| Formula | Case | Functional | Remark | k_B T² d ln k_des/dT for molecular desorption at 250 °C [eV] | log10(k_des/s⁻¹) for molecular desorption at 150 °C | log10(k_des/s⁻¹) for molecular desorption at 250 °C | log10(k_des/s⁻¹) for molecular desorption at 350 °C |
|---|---|---|---|---|---|---|---|
| methylated a-SiO2 slab modeling SiOCH, bearing 2.8 Si-CH3 groups and 1.4 OH groups per nm² | (1-ethyl-1,4-cyclohexadiene)(ethylbenzene)ruthenium adsorbed on a full inhibitor layer of (dimethylamino)trimethylsilane (bound by SiMe3(NMe2) + H* → SiC3H9* + C2H7N; 0.7 per nm²), slab cell with a surface area of 1.45 nm² | transition-state theory on ωB97M-V//r2SCAN+rVV10 | not checked against measurements; crowded by its periodic images; one patch of a glass that a learned potential made; the slab may have a lower form; with estimated vibrations | 0.79 | 9.6 | 11.5 | 12.7 |